Calculated properties

formula	symmetry	method	electronic permittivity by r2SCAN
Na2SrCl4	Cmcm	r²SCAN	2.60
KInTe₂	I4/mcm, #140	r²SCAN	6.58